First-principles data

VWSi2 (Pm) | DFT (r2SCAN) | magnetic moment per atom: 0.00 μ_B/atom
Sr4TiV3O12 (Im-3m) | DFT (r2SCAN) | B_0: 195 GPa
NaAl(CO3)2 (R-3) | the RPA on formation and cohesion (on r2SCAN's orbitals) | E_f (RPA): -2.11 eV per atom | E_coh (RPA): 5.43 eV per atom
Ti9Mn9Al2 (P42/m) | DFT-PBEsol | shear modulus of elasticity: 66 GPa | Young modulus: 177 GPa
Y2PaRh2 (C2/c) | DFT (r2SCAN) | calculated band gap: 0.00 eV
I-Cu2WS4 | DFT (r2SCAN) (remark: the crystal is unstable) | negative of the reaction energy for O2 uptake: 4.39 eV per molecule
Mg2TiO3 (Immm), double counting: following, bands: pbesol, kelvin: 600 | PBEsol+DMFT at 600 K, paramagnetic | calculated energy gap of the paramagnetic state from dynamical mean-field theory: 0.0 eV | largest long-lived local moment along one axis in paramagnetic DMFT: 1.69 μ_B | maximum DMFT instantaneous local moment √⟨m_z²⟩: 1.96 μ_B
Pd2In (Pnma) | r2SCAN+rVV10 | ρ_calc: 11.15 g/cm3 | signed distance to the hull of all other phases (positive above): -12 meV/atom | cohesive energy: 4.42 eV per atom | total DOS at the Fermi energy: 0.41 per eV per atom